Rh(acac)3* → Rh(CH3C(O)CHC(CH2)O)(acac)2* + H* step on rhodium (111) bearing 3.2 adsorbed C2H5 per nm², 1.57 nm² cell, acac: acetylacetonate by harmonic transition-state theory on RPBE//rev-vdW-DF2 (remark: any barrier to entering the layer is left out; may be too fast, as any rise to the separated fragments isn't counted) → log10 of the reaction probability per collision from the gas (300 °C, if the layer doesn't block it) -46.8
CH3CH(CH3)OH* → CH3C(CH3)OH* + H* on Ir(111) already carrying 7.8 × 10¹⁴ CO/cm², A = 1.03 nm² by harmonic transition-state theory on r2SCAN+rVV10//rev-vdW-DF2 (remark: the same calculation in rev-vdW-DF2 missed its lab check on clean surfaces' barriers; the barrier may be too high, as the path starts above the reactants' lowest state; the layer rearranges into a higher form than its reference, and a lower one may exist; the barrier may be too low, as DFT didn't follow the whole path; any barrier to entering the layer is left out; may be too fast, as any rise to the separated fragments isn't counted) → log10 of the reaction probability per collision from the gas (300 °C, if the layer doesn't block it) -3.4
the reaction Ti(N(CH3)2)3(Cp)* → Ti(N(CH3)2)2(Cp)* + N(CH3)2* on Si-terminated C54-TiSi2(111) precovered with 17.6 Ti per nm², 1.82 nm² cell by harmonic transition-state theory on optB88-vdW//rev-vdW-DF2 (remark: the same calculation in rev-vdW-DF2 missed its lab check on clean surfaces' barriers; the surface itself rearranges; may be too fast, as any rise to the separated fragments isn't counted) → log10 of the reaction probability per collision from the gas (300 °C) 0.0
Al(CH3)2Cl* → Al(CH3)Cl* + CH3* step on a mixed Al/Sc-terminated Al3Sc(111) slab carrying 4.3 co-adsorbed N(CH3)2 per nm², A = 1.16 nm² by harmonic transition-state theory on optB88-vdW//rev-vdW-DF2 (remark: the same calculation in rev-vdW-DF2 missed its lab check on clean surfaces' barriers; the saddle has no imaginary mode on a rigid slab; the layer rearranges into a higher form than its reference, and a lower one may exist; may be too fast, as any rise to the separated fragments isn't counted) → log10 of the reaction probability per collision from the gas (300 °C, if the layer doesn't block it) -15.6
reaction Ru(C6H6)(tmm)* → Ru(tmm)* + C6H6* on Ru(0001) precovered with 7.5 NH per nm², 1.59 nm² cell, tmm: trimethylenemethane by harmonic transition-state theory on r2SCAN+rVV10//rev-vdW-DF2 (remark: the same calculation in rev-vdW-DF2 missed its lab check on clean surfaces' barriers; the layer has a lower arrangement that the search missed; the path may rise further; any barrier to entering the layer is left out; only an estimate, as no saddle converged; may be too fast, as any rise to the separated fragments isn't counted) → log10 of the reaction probability per collision from the gas (300 °C, if the layer doesn't block it) -1.8
surface reaction N2H4(ads) → 2 NH2(ads) on Mo(321) with 1.8 preadsorbed acetylacetonate ligands per nm², 1.67 nm² cell, acac: acetylacetonate by harmonic transition-state theory on RPBE//rev-vdW-DF2 (remark: the layer has a lower arrangement that the search missed; any barrier to entering the layer is left out) → log10 of the reaction probability per collision from the gas (300 °C, if the layer doesn't block it) 0.0
N(CH3)2 ligand loss, Al(N(CH3)2)3* → Al(N(CH3)2)2* + N(CH3)2*, on the Al-terminated RuAl(100) surface carrying 5.0 preadsorbed Cl atoms per nm², A = 1.61 nm² by harmonic transition-state theory on r2SCAN+rVV10//rev-vdW-DF2 (remark: the same calculation in rev-vdW-DF2 missed its lab check on clean surfaces' barriers; the layer rearranges into a higher form than its reference, and a lower one may exist; any barrier to entering the layer is left out; may be too fast, as any rise to the separated fragments isn't counted) → log10 of the reaction probability per collision from the gas (300 °C, if the layer doesn't block it) 0.0
NbCl5(ads) → NbCl4(ads) + Cl(ads) on Si-terminated NbSi2(10-12) at an Cl precoverage of 7.8 nm⁻², A = 1.53 nm² by harmonic transition-state theory on rev-vdW-DF2 (remark: this method missed its lab check on clean surfaces' barriers; the layer has a lower arrangement that the search missed; the saddle has no imaginary mode on a rigid slab; the surface itself rearranges; the layer rearranges into a higher form than its reference, and a lower one may exist; may be too fast, as any rise to the separated fragments isn't counted) → log10 of the reaction probability per collision from the gas (300 °C, if the layer doesn't block it) -23.9
SiHCl3(a) → SiCl3(a) + H(a) on Si-terminated t-MoSi2(112) predosed to a coverage of 8.1 Cl atoms/nm², A = 1.24 nm² by harmonic transition-state theory on RPBE//rev-vdW-DF2 (remark: the layer has a lower arrangement that the search missed; the surface itself rearranges; the layer rearranges into a higher form than its reference, and a lower one may exist; may include a further rebuilding of the surface; may be too fast, as any rise to the separated fragments isn't counted) → log10 of the reaction probability per collision from the gas (300 °C, if the layer doesn't block it) -35.8
reaction Cu(hfac)(cod)* → Cu(cyclo[CCH2CH2CHCHCH2CH2CH])(hfac)* + H* on Al-terminated θ-CuAl2(001) precovered with 21.9 Cu per nm², 1.83 nm² cell, cod: 1,5-cyclooctadiene, hfac: hexafluoroacetylacetonate by harmonic transition-state theory on optB88-vdW//rev-vdW-DF2 (remark: the same calculation in rev-vdW-DF2 missed its lab check on clean surfaces' barriers; the surface itself rearranges; counts from the reactant's rearranged layer; the layer is metastable; may be too fast, as any rise to the separated fragments isn't counted) → log10 of the reaction probability per collision from the gas (300 °C) 0.0